DFT results

According to r²SCAN, wurtzite AlN with Mg on 12.5% of the cation sites and Zr on 12.5% of the cation sites, with the dopants filling adjacent basal planes in turn (stress-free, Al36Mg6Zr6N48 cell) has an ε⊥(0) relative to c at fixed strain of 9.20 and a clamped static relative permittivity along the c axis of 10.08.
At the r²SCAN level, Mn diffusing interstitially in TiAlN₂ (#141) (an ordered alloy) shows a Q_Bader(Mn), lowest-energy state of -0.17 e, a Mn magnetic moment in the lowest-energy configuration of 1.58 μB, a ΔV_rel (ground state) of 20.2 Å^3, a d_min(Mn-N) in the lowest-energy configuration of 1.84 angstrom, a d_min(Mn-Al) in the lowest-energy configuration of 2.13 angstrom and a d_min(Mn-Ti) in the lowest-energy configuration of 2.28 angstrom.
According to PBEsol, Heusler ScCu2Ga (Fm-3m) (r2SCAN structure) has a ρ₀λ product (constant mean free path approximation) of 12.7 ×10⁻¹⁶ Ω m².
According to RPBE ΔSCF on r2SCAN+rVV10 geometries, an N atom (bonded to H and 2 C, and to Si of the surface) of intact adsorbed HNEtMe on bare (010) surface of NiSi (space group Pnma, b < a and b < c) (coverage 0.89 per nm²) (remark: its lab check passed, but had no case like this; the thin slab distorts; the surface is metastable, as it has a lower form) has a N 1s BE (vs. EF, one-point calibration to experiment) of 400.90 eV.
At the LAK on r2SCAN geometries level, an In atom (bonded to 5 O; 2.16 Å from the defect) at an O vacancy (charge 0; the missing O was bonded to 4 In; nearest metals In at 1.7 Å, In at 2.2 Å, In at 2.3 Å, In at 2.6 Å and Zn at 3.1 Å) in amorphous In-Zn oxide (In:Zn = 1:1) (remark: such values missed their lab check, which had only other elements; a learned potential made the glass; includes a lasting rearrangement of the glass; the sign means little, as η is near 1) shows a ¹¹⁵In C_Q of 119 MHz.
According to harmonic transition-state theory on r2SCAN+rVV10//rev-vdW-DF2, SiCl₂CH₃(ads) → CH₃(ads) + SiCl₂(ads) on CoSi₂(111) with Si termination (remark: the same calculation in rev-vdW-DF2 missed its lab check on barriers) has a log10 of the forward rate constant in s⁻¹ at 200 °C of 4.0, a log10 of the forward rate constant in s⁻¹ at 300 °C of 5.4, a log10 of the forward rate constant in s⁻¹ at 400 °C of 6.5 and a log10 of the reverse rate coefficient in s⁻¹ per surface site at 300 °C, for unit coverages of the reacting species of 5.1.
According to rev-vdW-DF2, CH₂CH adsorbed on the Hf/N-terminated HfN(100) surface (remark: the program warned about an electronic state) has a net Bader charge of the adsorbate of -0.74 e, a work-function difference between the surface with and without the adsorbate, one adsorbate per 1.03 nm² of 0.22 eV and a highest harmonic vibrational frequency of the adsorbate of 3018 cm^-1.
At the rev-vdW-DF2 level, C2H5 adsorbed on Ru/Si-terminated CsCl-type RuSi(110) shows a shortest interfacial C–Si bond, adsorbate C to surface Si of 1.93 angstrom, a C–H bond distance in the adsorbate of 1.10 angstrom and a C–C bond length in the adsorbate of 1.53 angstrom.
According to PBEsol on r2SCAN+rVV10 geometries, a freestanding (100) film of orthorhombic TiO₂ (brookite, space group Pbca) with a thickness of 6 cation layers (indexed on a 9.2 × 5.4 × 5.1 Å cell, with 1 × (O replaced by NH) on each face per 28 Å² cell) (remark: not checked against measurements; sensitive to the arrangement of H) has an unsigned vacuum potential jump ΔV_vac between opposite faces of 0.01 eV.
According to r2SCAN-D4//ωB97X-D3(BJ), the gas-phase dissociative ionization e⁻ + InH(OEt) → In(OEt)⁺ + H + 2 e⁻ (remark: not checked against measurements) has a thermodynamic energy threshold E_thr at 0 K of 9.16 eV.
At the r2SCAN + dilute-defect thermodynamics level, interstitial Si in Ta2Si (I4/mcm) (in an open site, not as a dumbbell, lowest such form found) (remark: not checked against measurements) shows an apparent activation energy of defect formation at 300 °C in the perfectly stoichiometric compound of 5.33 eV, an apparent defect formation energy at 300 °C, 0.2 at.% excess Si of 3.52 eV and an apparent defect formation energy at 300 °C, 0.2 at.% excess Ta of 7.76 eV.
At the PBEsol ΔSCF on r2SCAN+rVV10 geometries level, an S atom (bonded to 3 Ir of the surface) of reacted H2S (split into S (on Ir) and 2 × H (on Ir)) on clean Ir(111) (coverage 0.98 per nm²) (remark: not checked against measurements; other products may be lower) shows a ΔBE(S 2p3/2) vs. S bonded to 2 H in gas-phase H₂S, after adding the work function Φ of the adsorbate-free surface of -2.29 eV.